PET-OMAD-S (machine-learned potential) run on AgBGeO4 (space group No. 82) (remark: without LO-TO splitting) finished: maximum zone-center phonon frequency (no LO-TO splitting) = 902 cm^-1
SevenNet-l3i5 (machine-learned potential) run on ScTiZr6Cu4 (space group No. 107), (001) biaxial strain, ε∥ = +2.4%, ε⊥ = 0 (remark: without LO-TO splitting) finished: maximum zone-center phonon frequency (no LO-TO splitting) = 184 cm^-1